Computed values

Crystal & Case & Theory & Remark & Isotropic ⁵¹V hyperfine coupling a [MHz] & Axial ⁵¹V hyperfine coupling b (A∥ = a + 2b) [MHz] \\
\hline
4H-CSi & F substituting for C next to vanadium substituting for Si, 4H polytype, charge +1, spin 3/2, on the hexagonal site of C and the quasi-cubic site of Si, about C1 symmetry, nucleus: V with 3 C at 2.00 to 2.04 Å and 1 F at 2.05 Å, part of the defect and with the most spin & PBEsol on HSE06 geometries & transition-metal guests' couplings missed their lab check; this charge is never the stable one; a state with opposed spins is lower; the ground state is unsure; the orbital term is left out, and may be large & -34.5 & 16.5 \\
rutile (O2Ti) & vanadium substituting for Ti, charge 0, spin 1/2, about C2v symmetry, nucleus: V with 6 O at 1.73 to 2.16 Å, part of the defect and with the most spin & DD-PBE0 on HSE06 geometries & transition-metal guests' couplings missed their lab check; its structure isn't quite that of the measured centre; the orbital term is left out, and may be large & -103 & -104 \\